DFT results

adsorbate-free Ta (110) facet, surface Ta atom (bonded to H and 10 Ta, and to Si of the adsorbate; 0.1 Å above the adsorbate-free surface's top heavy atom; one of 4 alike) beside the adsorbed product of the step Si2H6 → SiH3* + SiH3*, areal coverage of 0.81 per square nanometer
functional: PBEsol ΔSCF on r²SCAN+rVV10 geometries
remark: its lab check passed, but had no case like this; the product may have lower forms
core-level Ta 4f7/2 binding energy (from the Fermi level, calibrated to one measured line): 21.87 eV
core-level Ta 4f7/2 binding-energy shift (relative to the substrate's own line): 0.30 eV